r²SCAN run on antiperovskite Sr3SnO, -1% (001) biaxial strain finished: calculated band gap = 0.00 eV
MS-PBEl run on B1 zinc selenide, under 2 GPa pressure finished: calculated band gap = 0.00 eV; vs experiment: ZnSe (F-43m) at ambient pressure: band gap = 2.69 eV (direct)
OFR2 run on CrIr3 (Pm-3m), shear strain of +2.25% between the [110] and [001] directions finished: calculated band gap = 0.00 eV
r²SCAN run on Zn2Al3 (P-3m1), same cell size and shape as Au2Al3 finished: calculated band gap = 0.00 eV
AM05 run on Ti4GaC2Se (P-6m2) finished: calculated band gap = 0.00 eV
DD-RSH-CAM run on AgAlSe2 (Fdd2) finished: calculated band gap = 2.68 eV; vs experiment: AgAlSe2 (chalcopyrite, I-42d): band gap = 2.55 eV
GLLB-SC run on Cs3Rb2CuBiSb (R3m), under 4 GPa pressure finished: calculated band gap = 2.63 eV
MS-PBEl run on 1T-vanadium ditelluride, ferromagnetic finished: calculated band gap = 0.00 eV
HSE run on La2Ni4Al3Si (P-4m2) finished: calculated band gap = 0.00 eV
WC run on cubic zirconia finished: calculated band gap = 3.29 eV; vs experiment: band gap = 5.8 eV (cubic fluorite, indirect)
r2SCAN+D3(BJ) run on Al4Te2SeS (R3m) finished: calculated band gap = 1.34 eV
r2SCAN0 run on C10H14O4Pt (P-1), +0.5% (001) biaxial strain finished: calculated band gap = 4.51 eV